First-principles data

Task: estimate the HSE06-D3//r²SCAN+rVV10 result for atomic O adsorbed on hydroxylated monoclinic HfO2(-111), with 2.3 terminal OH and 2.3 bridging OH per nm² (adsorbate density 0.76 nm^-2) (remark: not checked against measurements).
Answer: adsorption energy (negative if bound) -2.37 eV and E$_{ads}$ (vs. ½ O$_{2}$) 0.34 eV

Q: What does RPBE give for a regular Al-O bond near the interface of Al2O3 on Ga-terminated GaAs(001) (1.2 Å into the amorphous Al2O3 from interface 1, the upper cation-terminated (001) face of GaAs against Al2O3, total charge 0, reaction: Al-O + H2 → Al-H + H-O) (remark: one path at one site in one model; not checked against measurements)?
A: The forward reaction barrier is 0.93 eV, the reverse barrier is 0.47 eV and the energy change of the reaction (products minus reactants) is 0.46 eV.

Task: estimate the r²SCAN+rVV10 result for β-Si$_{3}$N$_{4}$(0001) terminated by 6.0 NH$_{2}$ and 6.0 NH per nm², after substitution of 6.0 NH$_{2}$ per nm² by F (simulation cell with a 1.50 nm² cross-section parallel to the surface).
Answer: vacuum potential energy step change from the unmodified surface, relative to the deep-slab potential 2.04 eV

Task: estimate the r2SCAN result for strontium-doped Hf$_{0.5}$Zr$_{0.5}$O$_{2}$ in the polar Pca2_1 phase, Sr on 3.12% of cation sites with compensating V_O on 1.56% of O sites ((111) film with ε$_{xx}$ = ε$_{yy}$ = +3% in the film plane, one quasirandom Zr$_{16}$Hf$_{15}$SrO$_{63}$ supercell, monodomain, index 1 for the long axis, index 3 for the polarization direction relative to fluorite) (remark: not checked against measurements).
Answer: C44 66 GPa, C55 20 GPa and C66 72 GPa

Q: What does HSE06 give for vacancy-compensated Be-doped wurtzite Al$_{0.67}$Sc$_{0.33}$N (Be on 6.25% of cation sites, vacancies on 2.08% of N sites) (zero pressure, one Al$_{29}$Sc$_{16}$Be$_{3}$N$_{47}$ SQS)?
A: The static dielectric constant in the c-plane, strain-clamped is 9.58 and the static dielectric constant along c at fixed strain is 12.94.

Q: What does rev-vdW-DF2 give for HCOOH on Mo(110)?
A: The change in zero-point vibrational energy (ZPVE) upon adsorption is 0 eV, the net charge of the adsorbed species by Bader analysis is -0.99 e, the adsorbate-induced work function change, one adsorbate per 1.12 nm² is -0.40 eV and the highest harmonic vibrational frequency of the adsorbate is 3484 1/cm.

Task: estimate the PBE0-D3(BJ)//ωB97X-D3(BJ) result for the gas-phase dissociative electron attachment e⁻ + C2HF3 → CHF=CF⁻ + F (parent molecule: trifluoroethylene) (remark: not checked against measurements).
Answer: 0 K thermochemical threshold energy 3.59 eV

Q: What does transition-state theory on r²SCAN+rVV10 give for tricarbonyl(cycloheptatriene)molybdenum adsorbed on AlN(0001), with NH2 on three in four of the top Al atoms and NH3 on the rest (1.00 nm² cell, gas at 10 Pa) (remark: not checked against measurements; the polar slab has an unscreened field)?
A: The log10 of the equilibrium fractional coverage of the molecular (non-dissociated) precursor state at 250 °C, ignoring its reactions is -7.7.

Task: estimate the PBEsol result for pseudomorphic Fe on Rh(110) (remark: the same calculation in r2SCAN+rVV10 missed its lab check on wetting).
Answer: layer 1 addition energy per atom, relative to the equilibrium bulk metal (negative: wets) -0.17 eV, per-atom energy of added monolayer 2 with the unstrained bulk metal as zero 0.39 eV, per-atom energy of added monolayer 3 with the unstrained bulk metal as zero 0.03 eV, Δγ = (E$_{ML}$/sub − E$_{sub}$ − N E$_{bulk}$)/A -0.27 J/m^2, cohesive energy per atom of the first monolayer on the substrate, including film–substrate bonding, vs. free atoms (positive = bound) 5.83 eV and first-monolayer subsurface energy relative to the surface overlayer, per atom (negative if burial is favoured) 0.14 eV

Q: What does PBE0-D3(BJ)//ωB97X-D3(BJ) give for e + SnFI$_{3}$ → F + SnI$_{3}$+ + 2e (dissociative ionization, gas phase) (remark: not checked against measurements)?
A: The 0 K thermochemical threshold energy is 11.98 eV.

Task: estimate the r²SCAN+rVV10//rev-vdW-DF2 result for the elementary step MoOBr* + * → MoO* + Br* on Mo$_{3}$Si(110) with Si termination (remark: this method puts whole depositions too far uphill).
Answer: reaction energy relative to isolated adsorbed species, without coadsorbate interactions 0.69 eV

Q: What does RPBE//rev-vdW-DF2 give for atomic Al adsorbate/Co(0001) system (remark: the same calculation in rev-vdW-DF2 missed its lab check)?
A: The ΔE$_{f}$ (reference: Al(s)) is 0.01 eV.

Q: What does rev-vdW-DF2//r²SCAN+rVV10 give for an inhibitor layer of imidazole (bound by imidazole → C3H3N2* + ½ H2) on clean TiN(100) surface (cell footprint 1.78 nm²) (remark: r2SCAN+rVV10 missed its lab check on layers' densities and losses)?
A: The saturation density of molecules, until sites are exhausted or further molecules bind over 0.6 eV more weakly than the first is 3.9 molecules per nm².

Task: estimate the r2SCAN result for an O atom (bonded to 1 In and 3 Zn; 3.26 Å from the defect) at interstitial H (charge +1; as a hydroxyl; nearest metals Ga at 2.4 Å, Zn at 2.5 Å, Zn at 2.7 Å, Zn at 2.8 Å and Ga at 3.0 Å) in amorphous InGaZnO4 (remark: not checked against measurements; a learned potential made the glass; without the cell's charged background, about 0.2 eV higher per unit of positive charge; with the core hole its sign may differ).
Answer: O 1s XPS binding energy shift (initial-state approximation) referenced to the mean of all O sites in the defect-free film -0.34 eV and O 1s BE shift (initial state only, same atom, defective minus pristine) 0.31 eV

Task: estimate the ωB97M-V/SMD//B3LYP-D4 result for the second transition state in the aqueous cleavage of the Si-O bond of Si(OH)3-OSi(OH)3 (a cluster model of SiO2) by acid hydrolysis with H3O⁺ (2 further explicit waters, etchant at 1 mol/L, associative path; at this point: Si-O breaks and H transfer).
Answer: bond order (Wiberg) of the Si–O linkage to the departing fragment 0.23, intrinsic atomic orbital (IAO) charge on the Si center 1.92 e and leaving O atom charge (IAO) -0.87 e

Task: estimate the r²SCAN with HSE06 band edges result for Mo on Si's site in HfSiO4 in I41/amd (remark: less sure for a partly filled d or f shell; the host's gap may be too narrow).
Answer: (−1/−3) transition level above the valence band 6.29 eV and (−1/−3) transition level below the conduction band 0.96 eV

Q: What does HSE06 on r²SCAN+rVV10 geometries give for polar orthorhombic (Pca21) ZrO$_{2}$ (biaxial strain +1% in the (001) film plane, domain-wall-free switching through Pbcm with oxygen anions penetrating the cation planes)?
A: The calculated bandgap energy (at the transition state) is 5.4 eV.

Q: What does r2SCAN give for O at an interstitial site in amorphous In-Ga-Zn oxide (In:Ga:Zn = 3:2:1 at. ratio) (at a site where it rests at charge 0 as a peroxide ion, with O bonded to In at 2.14 Å, In at 2.14 Å, and O bonded to Zn at 1.96 Å, In at 2.24 Å, Zn at 2.30 Å) (remark: a learned potential made the glass; not checked against measurements, and a related check on crystals missed; a single hole may be bound too weakly; one site in one model)?
A: The effective correlation energy U_eff is 0.06 eV.

Q: What does a collision-limit estimate on CCSD(T)//PBE0-D3(BJ) give for the gas-phase reaction SiH3Me → SiH3 + Me (remark: not checked against measurements)?
A: The log₁₀ of the upper-bound high-pressure-limit rate coefficient in s⁻¹ at 200 °C is -22.2, the log₁₀ of the upper-bound high-pressure-limit rate coefficient in s⁻¹ at 300 °C is -15.2 and the log₁₀ of the upper-bound high-pressure-limit rate coefficient in s⁻¹ at 400 °C is -10.2.

Task: estimate the r2SCAN result for interstitial C at the coincidence interface of tetragonal WSi2(110) with Ti-terminated TiN(111) (one solute atom per 0.71 nm², matched at 4:9 surface cells, rotated by 0.2°, TiN strained by 1.2% and 0.4%) (remark: not checked against measurements; an idealized interface, with no sites tried inside the TiN; the conductor would break within itself first).
Answer: E$_{seg}$^FS, interstitial solute from bulk WSi$_{2}$ to the TiN fracture surface (negative = bound) -4.84 eV

Task: estimate the PBEsol result for a single Ti adatom on graphene (unreacted with the surface) (remark: the same calculation in r2SCAN+rVV10 missed its lab check).
Answer: energy required to remove the adatom from the surface to vacuum as a free atom 2.10 eV

Task: estimate the PBE0-D3(BJ)//ωB97X-D3(BJ) result for the gas-phase ion-pair formation e⁻ + TaCl2(NMe2) → TaCl2⁻ + NMe2⁺ + e⁻ (remark: not checked against measurements; a ground state's spin is unsure; the ion is taken intact, though it has a lower isomer).
Answer: 0 K thermochemical threshold energy 11.22 eV

Task: estimate the LAK ΔSCF on r²SCAN geometries result for a Zn atom (neighbours O at 1.89, 1.95, 1.98 and 2.22 Å; nearest metal In at 3.14 Å) in amorphous 2:2:1 indium-gallium-zinc oxide (non-defective cell, melt-quench realization 2) (remark: not checked against measurements; a learned potential made the glass).
Answer: XPS chemical shift ΔE$_{b}$ of the Zn 2p level relative to its mean in the defect-free film -0.17 eV

Q: What does r²SCAN on r²SCAN+rVV10 geometries give for a C atom (in C4H8O; bonded to 3 H and C) of reacted butanal (inserted into a surface Si-O bond) on amorphous SiO2 with 4.1 F per nm² (coverage 0.69 per nm²) (remark: one small patch, and a learned potential made the glass; the surface is metastable, as it has a lower form; other products may be lower)?
A: The Bader charge on C in the ground state is -0.03 e, the Q$_{Bader}$ of C (final state, incl. core-hole charge) is -1.09 e and the core-hole-induced increase in the adsorbate's Bader electron count (overestimates CT) is 0.08.

Task: estimate the rev-vdW-DF2 result for MoF$_{6}$ (solid) (molecular crystal, orthorhombic, sp. gr. Pnma, 4 f.u. per unit cell) (remark: the volume may be wrong, to judge by measurements).
Answer: mass per unit volume 3.398 g cm⁻³, smallest of the lattice parameters a, b and c 4.997 Å, second-largest lattice constant 8.655 Å, largest lattice constant 9.487 Å and wavenumber of the softest optical mode at Γ 30 1/cm

Q: What does r²SCAN+rVV10 give for the reaction O-H* + HfCp(OMe)3 → O-Hf(C5H5)(OMe)2* + MeOH (HfCp(OMe)3 = (cyclopentadienyl)trimethoxohafnium) on amorphous TiO$_{2}$ with 4.1 OH/nm² (cell footprint 1.46 nm²) (remark: one patch of a glass that a learned potential made)?
A: The final-state (FS) bond length of the new Hf–O bond is 2.07 Å.

Q: What does r²SCAN molecular dynamics give for the recoil ejection of Cu from the surface of clean Cu(110) (kick 25° from the outward normal at a random open azimuth to the Cu atom, which has 7 Cu-Cu bonds to the surface and is outermost, 0.72 nm² cell at 0 K, one trajectory after a recoil of 6.516 eV)?
A: The net potential-energy increase ΔE$_{p}$ after 130.84 fs is 3.98 eV and the net potential-energy increase ΔE$_{p}$ after 167.59 fs is 4.23 eV.

Task: estimate the HSE06 on r²SCAN geometries result for an O atom (neighbours Zn at 1.93 Å (which has 4 O), Ga at 1.96 Å (6 O), In at 2.16 Å (4 O), Ga at 2.24 Å (5 O); 4.01 Å from the defect) at an O vacancy holding one H (charge 0; as H on metal; the missing O was bonded to 2 In, 1 Ga and 1 Zn; nearest metals Zn at 2.1 Å, In at 2.2 Å, In at 2.2 Å, Ga at 2.2 Å and Zn at 3.4 Å) in amorphous 2:1:3 indium-gallium-zinc oxide (remark: a learned potential made the glass; this form is never the stable one in HSE06).
Answer: s contribution to the local spin moment in the PAW sphere 0.004 electrons and p-electron spin moment of the atom within its PAW sphere 0.085 electrons

Task: estimate the r²SCAN-D4//ωB97X-D3(BJ) result for dissociative electron capture by gaseous IrCl₃Br to give IrCl₃⁻ and atomic bromine (remark: not checked against measurements; includes a large, rough spin-orbit shift; a ground state's spin is unsure).
Answer: 0 K thermochemical threshold energy -0.95 eV

Task: estimate the scalar-relativistic CCSD(T) result for an isolated neutral Sc–W atom pair (lowest-energy state found, with respect to the isolated atoms) (remark: not checked against measurements; lacks spin-orbit coupling, which matters here; less sure, as one determinant describes the pair poorly).
Answer: interaction energy at a separation of 1.8 Å 0.185 eV and interaction energy at a separation of 2 Å -1.190 eV

Task: estimate the r²SCAN-D4//ωB97X-D3(BJ) result for gaseous BHI (name: hydridoiodoboron).
Answer: adiabatic ionisation energy 7.48 eV

Task: estimate the LDA result for Mg-doped wurtzite ZnO with Mg on 50% of cation sites, filling adjacent (0001) planes one after another (Zn$_{24}$Mg$_{24}$O$_{48}$ cell relaxed to zero stress, P reversal in 48 f.u., lowest-energy path obtained with no constraints imposed) (remark: not checked against measurements; its saddle is one of uniform reversal).
Answer: ferroelectric switching barrier 33.9 meV per formula unit